First-principles data

crystal & functional & remark & energy change on segregation from the lowest-energy site in bulk Al (negative if energetically favourable) [eV] \\
\hline
diffusion of Ga along the Σ9 (221)[1$\bar{1}$0] symmetric tilt grain boundary of fcc Al & DFT-PBEsol & the same calculation in r2SCAN missed its lab check & -0.16 \\